| Compound | Space group | System | Functional | Remark | Hf-177 isotropic HFCC [MHz] | Dipolar ¹⁷⁷Hf hyperfine coupling constant T (A∥ = a_iso + 2T) [MHz] |
|---|---|---|---|---|---|---|
| m-hafnium dioxide | - | F_O–Nb_Hf center, charge 0, spin 1, on the O site with 3 Hf at a mean 2.08 Å, about C1 symmetry, nucleus: Hf with 7 O at 2.05 to 2.26 Å, 3.35 Å from the atom with the most spin | r2SCAN on HSE06 geometries | hardly checked against measurements for such a metal; the isotropic part lacks core polarization | 7.29 | -0.20 |
| ordered Hf0.5Zr0.5O2 | Pc | F_O–Ti_Hf center, polar orthorhombic phase, Hf and Zr in alternate (001) planes, charge +2, spin 1/2, on the O site with 1 Hf and 2 Zr at a mean 2.11 Å, about C1 symmetry, nucleus: Hf with 7 O at 2.11 to 2.22 Å, 2.16 Å from the atom with the most spin | PBEsol on HSE06 geometries | hardly checked against measurements for such a metal; the isotropic part lacks core polarization | -12.6 | -0.34 |
| hafnium orthosilicate (HfSiO4) | I41/amd | Al_Si–H_i center, charge +1, spin 1/2, about C1 symmetry, nucleus: Hf with 8 O at 2.05 to 2.31 Å, 2.2 Å from the atom with the most spin | PBEsol on HSE06 geometries | the isotropic part lacks core polarization | -9.29 | -0.39 |